Simulation summary

According to PET-OMat-S (machine-learned potential), PtNi3 [R-3m] (+4.5% shear strain between [1-100] and [0001]) has a lowest optical phonon at the zone centre (negative if imaginary) of 63.13 cm⁻¹. At the DFT (PBEsol) level, MgPb4Se3S2 [Immm, orthorhombic] shows a shear modulus (Hill average) of 25.26 GPa, a Young's modulus (Hill average) of 65.99 GPa, a highest zone-centre vibration of the computed cell of 211.3 cm⁻¹, a Poisson's ratio (Hill average) of 0.306, a longitudinal speed of sound in a polycrystal of 3.485 km/s and a transverse speed of sound in a polycrystal of 1.842 km/s. At the r²SCAN+rVV10 level, Ti2Mo2Se5Te3 [P3m1, trigonal] (+1% biaxial strain in the (0001) plane) (remark: without LO-TO splitting) shows a top optical phonon of 330 cm⁻¹. According to r²SCAN+D3(BJ)-ATM, HgZn3SeTe3 [Pmm2, orthorhombic] (+2.25% shear strain between [100] and [010]) has a theoretical band gap of 0.84 eV. At the r2SCAN meta-GGA level, MgHg2BeTe4 [P-4m2, tetragonal] shows a volume of 31.5 Å³ per atom. At the LDA (VWN) level, Fe3Al2Sn [P-3m1, trigonal] shows a theoretical band gap of 0.00 eV. At the DFT-LDA level, Co5Al4Ge [P4/mmm, tetragonal] shows a density of states within about 0.2 eV of the Fermi level of 0.540 states/eV per atom, a spin polarisation near the Fermi level of 24.53 % and a largest spin moment on one atom of 0.524 μB. According to r2SCAN meta-GGA, ScTiP2 [R-3m] (at 5 GPa) has a density of states within about 0.2 eV of the Fermi level of 0.483 states/eV per atom and a mean Fermi velocity of 4.648 10⁵ m/s.